1. In₃O₆V (space group Ia3̄): r2SCAN meta-GGA largest atomic moment 1.55 μB, magnetisation 0.00 T
2. chalcopyrite LiInTe2 (space group I-42d): AMSET without the carriers' screening of phonons (r2SCAN's bands fitted to HSE06's, with spin-orbit coupling) mobility of holes at 300 K by AMSET 33 cm²/(V s), peak power factor with holes at 300 K by AMSET 5.9 μW/(cm K²), Seebeck coefficient with 10¹⁹ holes per cm³ at 300 K by AMSET 279 μV/K, peak figure of merit with holes at 300 K for an assumed lattice 0.14, mobility of holes at 300 K by AMSET along the second-best axis 30 cm²/(V s), rate at which polar phonons scatter holes in the pure crystal at 300 K 79.0 per ps
3. InNaO₆Si₂ (space group C2/c): HSE06 hybrid DFT calculated band gap 5.66 eV
4. CoGaMn (space group I4mm): G0W0 from PBEsol lifetime of electrons at 2 eV by G0W0 from PBEsol 3.0 fs, inelastic mean free path of electrons at 2 eV by G0W0 from PBEsol 1.1 nm, inelastic mean free path of electrons at 5 eV by G0W0 from PBEsol 1.1 nm, lifetime of holes at 2 eV by G0W0 from PBEsol 4.1 fs, inelastic mean free path of holes at 2 eV by G0W0 from PBEsol 0.6 nm, ratio of majority to minority electrons' paths at 2 eV by G0W0 from PBEsol 15.9
5. ordered Ba₀.₂Sr₀.₈O (space group C2/m): BSE on r2SCAN linear dichroism of the O K edge 0.84 Mb, depth of the O K edge's first peak under the conduction band by the Bethe-Salpeter equation -1.1 eV
6. Pr3AsSe2 (space group P-3m1): r2SCAN meta-GGA density 6.55 g/cm³, energy above competing phases 12 meV/atom, states at Fermi level 0.41 per eV per atom
7. B₂Rh₂Sr (space group I4/mmm): G0W0 from r2SCAN lifetime of electrons at 2 eV by G0W0 6.7 fs, inelastic mean free path of electrons at 2 eV by G0W0 3.6 nm, inelastic mean free path of electrons at 5 eV by G0W0 1.1 nm, lifetime of holes at 2 eV by G0W0 11.5 fs, inelastic mean free path of holes at 2 eV by G0W0 4.0 nm
8. Cl₄MnZn (space group P2₁/c): r2SCAN+U+rVV10 net magnetic moment 0.00 μB per atom
9. AgCaSb (space group Pnma), gap: own, wavelength: 365, period: 100, width: 30, height: 150: r2SCAN, with independent particles film's refractive index n at 365 nm 2.74, film's extinction coefficient k at 365 nm 2.97
10. GaSn₃Sr₄ (space group Pmm2): r2SCAN meta-GGA volume 34.0 Å³ per atom
11. (012)-oriented CaF₄Mg surface (space group P2₁/c): r2SCAN meta-GGA surface energy 0.65 J/m²
12. GaSn2Bi (space group R3m): r2SCAN+rVV10 width of the hyperbolic range of photon energy 0.00 eV, chroma C* 8, lightness L* 70, redness a* 3, yellowness b* -8, share of sunlight that a flat surface absorbs 53 %